According to optB88-vdW//rev-vdW-DF2, the reaction SiHI2* → SiI2* + H* on Si-terminated C49-TiSi2(021) (axes a < c < b) (remark: the same calculation in rev-vdW-DF2 missed its lab check; the surface itself rearranges; a lower path, on which other bonds change too, may exist) has an intrinsic activation energy of the surface step, from the adsorbed reactant of 0.48 eV.
According to optB88-vdW//rev-vdW-DF2, the reaction Ir(acac)3* → Ir(CH3C(O)CC(CH3)O)(acac)2* + H* on Ir(111) precovered with 3.7 NH per nm² (1.61 nm² cell, acac: acetylacetonate) (remark: the same calculation in rev-vdW-DF2 missed its lab check on clean surfaces' barriers; the layer rearranges into a higher form than its reference, and a lower one may exist; the search may have missed a lower arrangement of the layer) has an intrinsic activation energy of the surface step, from the adsorbed reactant of 0.93 eV.
At the rev-vdW-DF2 level, the reaction AlH3(N(CH3)3)* → AlH3* + N(CH3)3* on Al/Ni-terminated NiAl(110) precovered with 2.4 acac per nm² (1.64 nm² cell, acac: acetylacetonate) (remark: this method missed its lab check on clean surfaces' barriers) shows an intrinsic activation energy of the surface step, from the adsorbed reactant of 0.49 eV and a transition-state level on the energy profile, with the gas-phase reactant as zero of -1.30 eV.
At the r2SCAN+rVV10//rev-vdW-DF2 level, the reaction Ni(acac)2* → Ni(CH3C(O)CHC(CH2)O)(acac)* + H* on Ni/Si-terminated NiSi(111) precovered with 2.6 Si per nm² (1.54 nm² cell, acac: acetylacetonate) (remark: the same calculation in rev-vdW-DF2 missed its lab check on clean surfaces' barriers) shows an intrinsic activation energy of the surface step, from the adsorbed reactant of 1.56 eV and a transition-state level on the energy profile, with the gas-phase reactant as zero of -0.82 eV.
According to rev-vdW-DF2, the reaction Rh(cod)(Cp)* → Rh(Cp)* + cod* on Rh(211) (cod: 1,5-cyclooctadiene) (remark: this method missed its lab check; DFT didn't follow the whole path) has an intrinsic activation energy of the surface step, from the adsorbed reactant of 0.45 eV and a transition-state level on the energy profile, with the gas-phase reactant as zero of -2.71 eV.
According to rev-vdW-DF2, the elementary step CH3CCHC(CH2)O* + * → CH3CCHC(CH)O* + H* on Mo(321) (remark: this method missed its lab check) has an intrinsic activation energy of the surface step, from the adsorbed reactant of 0.74 eV.
At the optB88-vdW//rev-vdW-DF2 level, the reaction cyclo[CH(SiH2)CHCHCHCH]* → cyclo[CH(SiH)CHCHCHCH]* + H* on Co/Si-terminated CoSi2(110) (remark: the same calculation in rev-vdW-DF2 missed its lab check; the saddle has no imaginary mode on a rigid slab) shows an intrinsic activation energy of the surface step, from the adsorbed reactant of 0.36 eV.
At the optB88-vdW//rev-vdW-DF2 level, the elementary step *SiHOH → *SiOH + *H on tetragonal-phase MoSi2(110) with mixed Mo/Si termination (remark: the same calculation in rev-vdW-DF2 missed its lab check) shows an intrinsic activation energy of the surface step, from the adsorbed reactant of 0.62 eV.
According to RPBE//rev-vdW-DF2, the decomposition of surface-bound SiH3SiHSiH3 to surface-bound SiH3SiH and SiH3 on silicon-terminated Mo3Si(110) (remark: an adsorbate has partly split) has an intrinsic activation energy of the surface step, from the adsorbed reactant of 0.41 eV.
At the rev-vdW-DF2 level, the reaction CHC(C)OH* → CHC(C)O* + H* on Cu(111) (remark: this method missed its lab check) shows an intrinsic activation energy of the surface step, from the adsorbed reactant of 1.68 eV.
At the rev-vdW-DF2 level, the reaction Ru(CH2CHCH2)2* → Ru(CH2CHCH2)(CH2CHCH)* + H* on Ru(0001) (remark: this method missed its lab check; the barrier may be far too high, as the path may not begin at the reactant's lowest pose) shows an intrinsic activation energy of the surface step, from the adsorbed reactant of 0.43 eV.
According to rev-vdW-DF2, CCCC* → CCC* + C* on Al-terminated θ-CuAl2(001) (remark: this method missed its lab check; a much lower path may exist) has an intrinsic activation energy of the surface step, from the adsorbed reactant of 1.39 eV.
According to r2SCAN+rVV10//rev-vdW-DF2, the elementary step CH3NH2* + * → CH3NH* + H* on Ni(111) (remark: the same calculation in rev-vdW-DF2 missed its lab check) has an intrinsic activation energy of the surface step, from the adsorbed reactant of 1.26 eV and a transition-state level on the energy profile, with the gas-phase reactant as zero of 0.02 eV.
According to RPBE//rev-vdW-DF2, loss of one H atom from adsorbed WO(OH)Cl2 to the surface, forming WO2Cl2* and H*, on Si-terminated WSi2(112) in the tetragonal phase (remark: the surface itself rearranges) has an intrinsic activation energy of the surface step, from the adsorbed reactant of 0.71 eV.
According to optB88-vdW//rev-vdW-DF2, the reaction SiF3N(CH3)2* → SiF2N(CH3)2* + F* on Si-terminated IrSi(011) (axes b < a < c) (remark: the same calculation in rev-vdW-DF2 missed its lab check; the saddle is mainly another motion than the bond's breaking) has an intrinsic activation energy of the surface step, from the adsorbed reactant of 0.20 eV and a transition-state level on the energy profile, with the gas-phase reactant as zero of -0.82 eV.
At the rev-vdW-DF2 level, the reaction AlH2(N(CH3)3)* → AlH(N(CH3)3)* + H* on Al/Co-terminated CoAl(110) (remark: this method missed its lab check) shows an intrinsic activation energy of the surface step, from the adsorbed reactant of 0.01 eV.